## ScIn₅S₉ (P6₃cm, #185), carriers: electrons
HSE06 results
smallest HSE06 direct gap between the first and second conduction bands near the band edge (up to 5 eV): 0.00 eV
limited density-of-states mass md for electrons with the HSE06 hybrid functional: 1.57 m_e

## SmBiV₂W₂O₁₂ (P2₁, #4)
r²SCAN+U results
mass per unit volume: 7.78 g/cm3
energy relative to competing phases: 2 meV/atom

## VB₂O₄ (C2/c, #15)
r2SCAN results
average volume per atom: 7.9 Å^3/atom

## NaGeBO3 (P63)
HSE06 results
formation energy per atom: -1.95 eV/atom